Computed values

According to r2SCAN, TlAsTe$_{2}$ [R-3m, rhombohedral] has an elastic constant C44 of 28.93 GPa, a Poisson's ratio (Hill average) of 0.248, a longitudinal speed of sound in a polycrystal of 3.036 km/s, a transverse speed of sound in a polycrystal of 1.756 km/s and an elastic Debye temperature of 184.9 K.
According to HSE06, WMn$_{2}$Si [Cmmm, orthorhombic] has an elastic constant C44 of 190.2 GPa, a Poisson's ratio (Hill average) of 0.242, a longitudinal speed of sound in a polycrystal of 6.955 km/s, a transverse speed of sound in a polycrystal of 4.060 km/s and an elastic Debye temperature of 588.6 K.